DFT results

U2O2Cl5 (space group Cmmm) by DFT (r2SCAN) → distance between the nearest uranium and oxygen atoms 2.05 angstrom, distance between the nearest uranium and chlorine atoms 2.73 angstrom
W2Mg4O9 (space group C2/c) by r2SCAN+U → distance between the nearest tungsten and oxygen atoms 1.82 angstrom, distance between the nearest magnesium and oxygen atoms 2.00 angstrom
Ge2TeS (space group P21/m) by DFT (r2SCAN) → distance between the nearest germanium and sulfur atoms 2.37 angstrom, distance between the nearest germanium and tellurium atoms 2.77 angstrom
CuMg5O6 (space group C2/m) by DFT (r2SCAN) → distance between the nearest magnesium and oxygen atoms 2.04 angstrom, distance between the nearest copper and oxygen atoms 2.05 angstrom
Ga4SbAs3 (space group P-43m) by r2SCAN+rVV10 → distance between the nearest gallium and arsenic atoms 2.47 angstrom, distance between the nearest gallium and antimony atoms 2.58 angstrom
AlIrSr2 (space group R3m) by r2SCAN+rVV10 → distance between the nearest iridium and aluminum atoms 2.46 angstrom, distance between the nearest strontium and aluminum atoms 3.27 angstrom, distance between the nearest strontium and iridium atoms 3.27 angstrom
ordered TiTe0.5Se1.5 (space group Pm) by r2SCAN+rVV10 → distance between the nearest titanium and selenium atoms 2.53 angstrom, distance between the nearest titanium and tellurium atoms 2.78 angstrom
Ta3TeIBr6 (space group P3m1) by r2SCAN+rVV10 → distance between the nearest tantalum and bromine atoms 2.55 angstrom, distance between the nearest tantalum and tellurium atoms 2.71 angstrom, distance between the nearest tantalum and iodine atoms 2.99 angstrom